In₂BiSb (space group P4mm, tetragonal) by HSE (remark: doubtful: it includes the strain energy of another functional's geometry) → excess enthalpy over a mechanical mixture of P4/nmm InBi and P4/nmm InSb 2.498 meV per atom
In4Bi3Sb (space group I4mm) by LDA (remark: doubtful: it includes the strain energy of another functional's geometry) → excess enthalpy over a mechanical mixture of P4/nmm InBi and P4/nmm InSb 1.770 meV per atom